First-principles data

HISS predicts that CoMgGe (space group No. 129) (+1.5% biaxial strain in the (001) plane, other dimensions held) (remark: without LO-TO splitting) has a top zone-centre optical mode of 303 1/cm.

PBEsol gives Pb5SrTe6 (space group No. 12) (at 1.5 GPa) (remark: without LO-TO splitting) a top zone-centre optical mode of 134 1/cm.